## A15 V3Ir, sheared by +4.5% between the [110] and [001] axes
HSE06 results
calculated band gap: 0.0 eV
lab value: unstrained V3Ir (A15, Pm-3n): band gap = 0 eV (a metal, no gap)

## tetragonal Pd2Pt3Ni2 in I4mm
r2SCAN results
remark: doubtful: it includes the strain energy of another functional's geometry
energy of formation: 0.0 eV/atom

## trigonal PbCd2SeTe2 in P3m1
r2SCAN results
energy of formation: -0.5 eV/atom

## rhombohedral Ni3Te4 in R-3m, pressure: 20 GPa
r2SCAN-L results
density of states within about 0.2 eV of the Fermi level: 0.613 states/eV per atom

## tetragonal La5Cd2Sn in I4/mcm, (001) biaxial strain, ε = -1.2%
HSE06 results
density of states within about 0.4 eV of the Fermi level: 0.989 states/eV per atom
energy relative to the unstrained cell: 1.904 meV/atom
mean in-plane stress, positive in tension: -0.730 GPa

## cubic RuCrCoGa in F-43m
LDA results
volume: 12 Å³/atom

## orthorhombic ZrRu6Si5 in Cmmm
HSE03 results
density of states within about 0.4 eV of the Fermi level: 0.147 states/eV per atom

## andalusite (Al2SiO5)
LAK results
calculated smallest direct gap: 5.522 eV
lab value: band gap = 9.2 eV (andalusite, 300 K, normal-incidence specular reflectance)

## monoclinic Ti4Pd3Au in Pm
MACE-MPA-0 (machine-learned potential) results
shear modulus (Hill average): 37.90 GPa
Young's modulus (Hill average): 104.0 GPa
Poisson's ratio (Hill average): 0.372
longitudinal speed of sound in a polycrystal: 4.524 km/s
transverse speed of sound in a polycrystal: 2.040 km/s
elastic Debye temperature: 271.1 K

## triclinic ZnSc3AsTe4 in P1
AK13 results
remark: doubtful
mean electron mass: 3.70 m_e

## tetragonal Fe3GeO4 in I-42m
HSEsol results
remark: not the ground state
net moment: 1.5 μB/atom

## NaCrSe2 in P-3m1, at 3 GPa
PBEsol+DMFT results
calculated band gap: 1.2 eV

## hexagonal MnRhP in P-62m
HSE06 results
calculated band gap: 0.0 eV

## MnV2B4 in Immm
r2SCAN+rVV10 results
net moment: 0.3 μB/atom

## tetragonal Hf8Ru3Au in P4/mmm
PBEsol results
remark: doubtful
elastic constant C12: 90.82 GPa

## monoclinic Sr3Ag4Si2 in C2/m
SG4 results
remark: doubtful: it includes the strain energy of another functional's geometry
energy of formation: -0.3 eV/atom

## Ag8Bi2Sb in C2/m
vdW-DF-C09 results
density of states within about 0.4 eV of the Fermi level: 0.297 states/eV per atom

## tetragonal Rh5MgAl4 in P4/mmm
PBEsol results
lowest optical phonon at the zone centre (negative if imaginary): 77.46 cm⁻¹

## tetragonal HgFeRh4Al2 in P4/mmm
r2SCAN results
bulk modulus: 202 GPa

## trigonal MgCd3Zn2S6 in P3m1, (11-20) biaxial strain, ε = -1%
HSE06 results
strain normal to the (11-20) plane: 1.043 %

## trigonal CoAuAg4Sn6 in P-3m1
LDA results
remark: doubtful: it includes the strain energy of another functional's geometry
energy of formation: 0.0 eV/atom

## cubic Bi6In2N in Fm-3m
r2SCAN results
remark: doubtful
density of states within about 0.2 eV of the Fermi level: 0.575 states/eV per atom

## TaTi3C2Si2 in Pmm2
PET-OMat-S (machine-learned potential) results
energy of formation: -0.3 eV/atom

## SnGe2Br6 in C2/m
r2SCAN+rVV10 results
median energy of the optical transitions: 5.244 eV

## MgSiO3 post-perovskite in Cmcm
HSE06 results
calculated smallest direct gap: 7.036 eV
median energy of the optical transitions: 15.54 eV
lab value: MgSiO3 (enstatite, Pbca): band gap = 8.8 eV (300 K, normal-incidence specular reflectance)

## cubic NbC (niobium carbide) in F-43m
r2SCAN results
density of states within about 0.2 eV of the Fermi level: 0.435 states/eV per atom
mean Fermi velocity: 5.937 10⁵ m/s
shear modulus (Hill average): 76.84 GPa
Young's modulus (Hill average): 206.1 GPa
energy relative to the rocksalt structure: 541.5 meV/atom
Poisson's ratio (Hill average): 0.341
lab value: NbC (Fm-3m): shear modulus = 182 GPa, Young's modulus = 580 GPa; NbC (cubic, Fm-3m): Poisson's ratio = 0.22 (293 K)

## monoclinic Hf2VSe4Te2 in C2/m, pressure: 6 GPa
r2SCAN+D3(BJ) results
volume: 22 Å³/atom

## tetragonal IrCoPb2 in P4/mmm
MACE-MPA-0 (machine-learned potential) results
shear modulus (Hill average): 6.94 GPa
Young's modulus (Hill average): 20.33 GPa
elastic constant C11: 115.8 GPa
elastic constant C12: 91.35 GPa
elastic constant C13: 87.96 GPa
elastic constant C33: 115.9 GPa

## orthorhombic BaSrAg2AsSb in Imm2
r2SCAN results
energy of formation: -0.9 eV/atom

## GeSiO4 in Fdd2, +3% uniaxial strain along [001]
MS0 results
hole mass (harmonic mean over directions): 2.279 m_e

## monoclinic LaZnGe2 in P21/m
PBEsol results
calculated band gap: 0.0 eV

## hexagonal NbAg2 in P6/mmm
BLYP results
lowest optical phonon at the zone centre (negative if imaginary): 48.04 cm⁻¹